When Ca substituting for Y (next to 3 As and 3 Bi) in Y6As2SbBi3 (#2) (1 in 18) is calculated with r2SCAN+SOC, the DOS within ~0.4 eV of EF is 0.172 states/eV per atom.
We ran v2-sregTM on Ga substituting for Co (next to 4 Co, 4 Pd and 4 Pt) in PdPt3Co4 (#123) (25% Ga) and found that its DOS within ~0.4 eV of EF is 0.793 states/eV per atom, its degree of spin polarisation around EF is -57.23 %, its net spin magnetisation per cell is 6.85 Bohr magnetons and its maximum local spin moment is 1.992 Bohr magnetons.